Calculations on α-Bi₂O₃ (space group P2₁/c, #14) with r2SCAN+U yield a magnetic moment per atom of 0.00 μB/atom.
Calculations on Hf₃Ti₃BTe₂ (space group P-62m, #189) with r2SCAN (remark: the magnetic order is undecided) yield a magnetic moment per atom of 0.09 μB/atom.